First-principles data

* inward diffusion of Cl at the Si-terminated IrSi(011) surface, axes b < a < c, 1.3 Cl atoms/nm², from its most stable site on the surface to that up to 2.15 Å deep: RPBE + harmonic transition-state theory on rescaled rev-vdW-DF2 geometries and vibrations (remark: not checked against measurements; a whole plane shifted sideways, so it may depend on the slab's size; the saddle leads to a state with a displaced host atom) log10 of the rate coefficient in 1/s at 200 °C -63.7, log10 of the rate coefficient in 1/s at 300 °C -50.5, log10 of the rate coefficient in 1/s at 400 °C -41.2
* amorphous InGaZnO4 with a surface OH density of 6.9 nm⁻², band of the O-H stretch of hydrogen-bonded OH bonded to Si (one mode per cell) at the reacting site after the step O-SiH2(NEt2)* + H2O → O-SiH2(OH)* + HNEt2 (earlier: SiH2(NEt2)2 binds at O-H and loses NEt2 as HNEt2), 1.2 nm² supercell: r2SCAN+rVV10 (remark: such values missed their lab check in r2SCAN+rVV10; one small patch, and a learned potential made the glass; the product may have lower forms; rough for a hydrogen-bonded group) ν_anh (Morse estimate) 2751 cm^-1
* Sb replacing Si at the coincidence-lattice interface between Ti(0001) and Si-terminated CoSi2(111), 1 solute per 0.86 nm², 7:12 surface unit cell match, twist angle 10.9°, Ti strain -2.2% and -2.2%: DFT (PBEsol) (remark: the same calculation in r2SCAN missed its lab check; an idealized interface, with no sites tried inside the Ti; the partner has distorted; the fracture surfaces are metastable; the interface was relaxed in a higher electronic state; the conductor would break within itself first) effect of solute on work of separation, per solute atom, Rice-Wang (positive = cohesion-enhancing, negative = embrittling), Ti-side fracture surface carrying the solute -1.64 eV
* zinc-blende AlAs [F-43m], O on As's site next to a vacancy of Al, charge 0, C3v symmetry: PBEsol at r2SCAN's lattice (remark: the ground state's spin is unsure) O–Al separation averaged over 3 neighbours of the defect's oxygen atom (64-site supercell, single-k-point sampling) 1.918 Å
* interstitial C atom close to the interface between Al2O3 and 4H-SiC(0001), 4.0 Å past interface 2 into amorphous Al2O3 on the 4H-SiC(000-1) C face, bonds to 1 Al and 2 O when charged +2, to 5 Al when charged -4: HSE06 hybrid DFT (remark: one site in one model; its depth differs with its charge) total spin magnetization in charge state -1 1 Bohr magnetons, nearest-neighbor distance of the C atom, to O, charge state -1 1.402 Å, intrinsic atomic orbital charge, C atom, q = -1 -0.50 e, largest atomic Hirshfeld spin population, on C, charge state -1 0.59 Bohr magnetons
* a-InGaO (In:Ga = 2:1), O atom (bonded to 4 In; 3.80 Å from the defect) at an O vacancy (charge +2; the missing O was bonded to 2 In and 1 Ga; nearest metals In at 2.0 Å, In at 2.1 Å, Ga at 2.4 Å, In at 2.9 Å and Ga at 3.4 Å): HSE06 on r2SCAN geometries (remark: such values missed their lab check; a learned potential made the glass; includes a lasting rearrangement of the glass) nuclear quadrupole coupling constant C_Q of ¹⁷O 1.32 MHz
* gas-phase ion-pair formation e⁻ + MoCl4(OMe) → MoCl3(OMe)⁺ + Cl⁻ + e⁻: CCSD(T)//ωB97X-D3(BJ) (remark: not checked against measurements; some of this molecule's thresholds have a large triples correction) thermodynamic threshold energy at 0 K 6.90 eV
* 1.5 nm⁻² HCl adsorbed on β-Si3N4(10-10) with 4.5 nm⁻² NH2 and 4.5 nm⁻² NH, surface unit cell of 1.32 nm²: HSE06//r2SCAN+rVV10 modification-induced vacuum level shift, measured against the potential deep inside the slab 0.91 eV
* an O vacancy with added 2 H near the interface of SiO2 on Si(001) (model 2), 0.8 Å into the Si from interface 1: r2SCAN meta-GGA (remark: one site in one model; not checked against measurements) binding energy (positive if bound) relative to 2 separate atoms of interstitial H 7.0 Å into the Si (Fermi level at the VBM of Si) 2.03 eV, binding energy (positive if bound) relative to 2 separate atoms of interstitial H 7.0 Å into the Si (Fermi level at mid-gap of Si) 2.79 eV, binding energy (positive if bound) relative to 2 separate atoms of interstitial H 7.0 Å into the Si (Fermi level at the CBM of Si) 2.69 eV
* V_O near the a-La2O3/a-HfO2 interface, interface 1, depth 5.7 Å into a-La2O3, 4 lanthanum neighbors: TASK (remark: one site in one model; a metastable level in HSE06; the glass itself may hold the carrier; the defect moves or rebonds away from this site; not converged with the cell's size; a lower structure may be missing; the same calculation in HSE06 missed its lab check) (+2/0) charge transition level above the VBM of amorphous La2O3 3.87 eV
* Ru [P63/mmc], adsorbed atomic S on the (0001) surface, unreconstructed, with the B step (close-packed, with a triangular microfacet), on the vicinal (01-19) surface with terraces 10.5 Å wide on average, between A and B steps in turn, one S per 8.1 Å of step, with S at the step, bonded to 1 Ru of the step's foot, 2 Ru of the terrace and 2 Ru of the step's edge: r2SCAN+rVV10 on rescaled PBEsol geometries (remark: not checked against measurements) relative energy ΔE with respect to the most favorable terrace site 0.12 eV
* SiBr3Cl adsorbed on Si-terminated HfSi(210) (axes b < c < a): optB88-vdW//rev-vdW-DF2 (remark: the same calculation in rev-vdW-DF2 missed its lab check) adsorption energy E_ads (negative = bound) -0.97 eV, ΔE_form (ref. HCl(g), SiH4(g), HBr(g), H2(g)) -4.09 eV
* SiO2(101) (α-cristobalite, 4.9 single silanols/nm²), reaction O-H* + Si(OMe)4 → O-Si(OMe)3* + MeOH (first ligand exchange), 1.63 nm² surface cell: r2SCAN+rVV10 H-O distance at the transition state (a bond that the reaction forms, shorter of two) 1.25 Å, H-O distance at the transition state (a bond that the reaction forms, longer of two) 1.27 Å, saddle-point distance R(Si···O) of the bond formed in the reaction 1.70 Å, interatomic O-H distance at the TS for the shorter of two bonds that break 1.14 Å, transition-state O-H bond length, longer of the two bonds broken 1.16 Å, saddle-point distance R(Si···O) of the bond broken in the reaction 1.80 Å
* amorphous In-Ga-Zn oxide (In:Ga:Zn = 1:3:2), O atom (of a hydroxyl; neighbours Ga at 2.01 Å (which has 5 O), Zn at 2.14 Å (4 O), In at 2.33 Å (6 O); H at 0.985 Å; 0.98 Å from the defect) at interstitial H (charge +1; as a hydroxyl; nearest metals Ga at 2.5 Å, Zn at 2.7 Å, In at 2.8 Å, Ga at 3.4 Å and Ga at 3.4 Å), 1 eV broadening, energy scale calibrated to ZnO's measured peak: LAK with a full core hole on r2SCAN geometries (remark: not checked against measurements; a learned potential made the glass) σ_peak of the O K-edge absorption (single peak) 1.48 Mb
* zinc-blende GaP [#216], nitrogen–vacancy complex (N_{P}–V_{Ga}), charge -1, spin 1, about C3v symmetry, nucleus: P with 4 Ga at 2.36 to 2.39 Å, 3.93 Å from the atom with the most spin, mean of 6 alike: PBEsol on HSE06 geometries Voronoi atomic spin population ρ 0.042 electrons
* wurtzite AlN [#186], titanium–hydrogen complex (Ti_{Al}–H_{i}), charge -1, spin 1/2, about Cs symmetry, nucleus: Al with 4 N at 1.85 to 1.91 Å, 3.22 Å from the atom with the most spin: HSE06 hybrid DFT (remark: the isotropic part lacks core polarization) smallest-magnitude principal value of the ²⁷Al hyperfine tensor 9.65 MHz, intermediate-magnitude principal value of the ²⁷Al hyperfine tensor 10.5 MHz, aluminum-27 A-tensor principal value with the largest magnitude 13.2 MHz
* HfO2, recoiling Hf atom, monoclinic baddeleyite structure, axes a < b < c, β = 99°, bonded to 7 O, 192-atom cell at 0 K, kicked along [0.39 -0.19 -1], 57° from pointing at a bonded neighbour, on a line that passes 1.2 Å from the O atom 3.5 Å ahead, one trajectory after a recoil of 42.8 eV: RPBE on r2SCAN geometries (remark: not checked against measurements) excess energy of the relaxed damaged cell over the undamaged cell 2.84 eV
* bare Cu2O(111), C atom (bonded to 3 F and C; one of 2 alike) of intact adsorbed hexafluoroacetylacetone (enol), coverage 0.81 per nm²: HSE06 ΔSCF on r2SCAN+rVV10 geometries (remark: its lab check passed, but had no case like this; another termination may be more stable; the surface is metastable, as it has a lower form; includes a rearrangement of the slab; at best metastable, as a reacted form is lower; less sure, as electrons probably drifted into a level that the hole pulls down) C 1s BE (vs. E_vac of the adsorbate-free surface, one-point calibration to experiment) 297.15 eV
* O vacancy with added Cl near the amorphous Al2O3/amorphous SiO2 interface, in the amorphous Al2O3, 1.2 Å away from interface 1: HISS (remark: one site in one model; shallow levels aren't counted; includes a wider rearrangement of the stack) stable charge state at the VBM of amorphous Al2O3 1 e, q(EF = E_CBM), a-Al2O3 -1 e
* bare Cu(111), W atom (in Cl4W; bonded to 4 Cl, and to 4 Cu of the surface) of the adsorbed product of the step WCl5 → WCl4* + Cl*, coverage 1.14 per nm²: r2SCAN+rVV10 (remark: may be in another magnetic state; the product may have lower forms) W-Cl bond length (min) 2.37 Å, length of the longest tungsten–chlorine bond 2.41 Å, shortest W–Cu_surf bond distance 2.31 Å, longest adsorbate–surface W–Cu bond 3.21 Å, Δz above the uppermost heavy atom of the adsorbate-free surface 2.0 Å
* cubic BAs [F-43m], Ti on B's site, charge -1, 2 unpaired electrons, Ti relaxed off the site, like an interstitial beside a vacancy, no free-carrier scattering, 1e20 defects/cm³: r2SCAN + T-matrix and Boltzmann transport (remark: this method missed its lab check on dopants that give free carriers; leaves out scattering by the defect's spin or reorientation) LTC at 300 K with the defect modelled solely by its mass difference ΔM 404 W/m·K, κL (300 K, defect IFC perturbation only) 94.0 W/m·K
* the reaction HfCl4(g) + 3/2 (CH3)3CNH2(g) → HfN(s) + CH3C(CH2)CH3(g) + 1/2 CH3C(CH3)NH(g) + 1/4 C2H4(g) + 4 HCl(g): RPBE//rev-vdW-DF2 (remark: this method missed its lab check, putting depositions too far uphill) electronic reaction energy ΔEr 4.46 eV, Gibbs reaction energy at 200 °C, all gases at 1 bar each 1.82 eV, Gibbs reaction energy at 300 °C, all gases at 1 bar each 1.37 eV, Gibbs reaction energy at 400 °C, all gases at 1 bar each 0.93 eV
* Si on Hf's site near the interface of monoclinic HfO2(001) on amorphous SiO2, 5.8 Å into the monoclinic HfO2 from interface 1, at a site bonded to 7 O, Fermi level at the VBM of monoclinic HfO2, against Si and hcp Hf: r2SCAN meta-GGA (remark: one site in one model; not checked against measurements) formation energy, charge state 0 4.69 eV, formation energy, charge state -1 8.77 eV, formation energy, charge state -2 13.06 eV
* bare Pt(111) surface, surface Pt atom (bonded to H and 9 Pt, and to C of the adsorbate; 0.2 Å above the adsorbate-free surface's top heavy atom) beside reacted dicobalt hexacarbonyl tert-butylacetylene (split into C12H9Co2O6 (on Pt) and H (on Pt)), coverage = 0.94/nm2: PBEsol ΔSCF on r2SCAN+rVV10 geometries (remark: its lab check passed, but had no case like this; other products may be lower) Pt 4f7/2 binding energy (referenced to the Fermi level, calibrated to one measured line) 71.28 eV, Pt 4f7/2 binding energy shift relative to the substrate peak 0.22 eV